formula	space group	theory	result
hexagonal TiTaSnC	P6̄m2, No. 187	DFT-r2SCAN	magnitude of e²qQ/h at the Ta site 684 MHz; highest Ta NQR frequency 147 MHz; main component Vzz of the EFG tensor at C 0.16 ×10²¹ V/m²; (Vxx − Vyy)/Vzz at the C site 0.00
LaMnGa6	P4/mmm	DFT-r2SCAN	magnitude of e²qQ/h at the Mn site 28.4 MHz; highest Mn NQR frequency 8.52 MHz
cubic Sc₁₂Co₆Pt	Im3̄, No. 204	DFT-r2SCAN	magnitude of e²qQ/h at the Co site 44.6 MHz; highest Co NQR frequency 9.26 MHz; main component Vzz of the EFG tensor at Pt 0.00 ×10²¹ V/m²
orthorhombic ScMgAuSn	Pmmm, No. 47	DFT-r2SCAN	magnitude of e²qQ/h at the Mg site 4.12 MHz; highest Mg NQR frequency 1.16 MHz; main component Vzz of the EFG tensor at Sn 22.0 ×10²¹ V/m²; (Vxx − Vyy)/Vzz at the Sn site 0.86
monoclinic CrAu₈Al₂	C2/m, No. 12	DFT-r2SCAN	magnitude of e²qQ/h at the Al site 4.55 MHz; highest Al NQR frequency 1.34 MHz
SrIrIn3Ga	Pmma	DFT-r2SCAN	magnitude of e²qQ/h at the Ga site 84.4 MHz; highest Ga NQR frequency 42.3 MHz
monoclinic LuNbO₄	P2/c, No. 13	DFT-r2SCAN	magnitude of e²qQ/h at the Nb site 99.5 MHz; highest Nb NQR frequency 16.6 MHz
rhombohedral MgAlC	R3̄m, No. 166	r2SCAN+rVV10	magnitude of e²qQ/h at the Al site 9.58 MHz; highest Al NQR frequency 2.87 MHz; main component Vzz of the EFG tensor at C 1.30 ×10²¹ V/m²; (Vxx − Vyy)/Vzz at the C site 0.00
tetragonal SrPt₂Zn₂	I4/mmm, No. 139	DFT-r2SCAN	magnitude of e²qQ/h at the Zn site 3.83 MHz; highest Zn NQR frequency 1.15 MHz
orthorhombic CaPd₂Ga₅	Immm, No. 71	DFT-r2SCAN	magnitude of e²qQ/h at the Pd site 39.3 MHz; highest Pd NQR frequency 10.9 MHz
orthorhombic HfPtCu	Cmcm, No. 63	DFT-r2SCAN	magnitude of e²qQ/h at the Cu site 34.1 MHz; highest Cu NQR frequency 17.1 MHz
tetragonal MgRh₁₄Cu	P4/mmm, No. 123	DFT-r2SCAN	magnitude of e²qQ/h at the Cu site 3.17 MHz; highest Cu NQR frequency 1.59 MHz
La2MgNi3Sb4	P-4m2	DFT-r2SCAN	magnitude of e²qQ/h at the Mg site 1.71 MHz; highest Mg NQR frequency 0.513 MHz
ZrTiNi2	P21/m	DFT-r2SCAN	magnitude of e²qQ/h at the Ti site 8.56 MHz; highest Ti NQR frequency 1.81 MHz
orthorhombic NaTl₂MnCl₅	Cmc2₁, No. 36	r2SCAN+U+rVV10	magnitude of e²qQ/h at the Mn site 14.9 MHz; highest Mn NQR frequency 4.18 MHz
hexagonal ZrVB₄	P6/mmm, No. 191	DFT-r2SCAN	magnitude of e²qQ/h at the V site 0.432 MHz; highest V NQR frequency 0.093 MHz; main component Vzz of the EFG tensor at B 0.20 ×10²¹ V/m²; (Vxx − Vyy)/Vzz at the B site 0.00; magnitude of e²qQ/h at the B site 0.194 MHz; highest B NQR frequency 0.097 MHz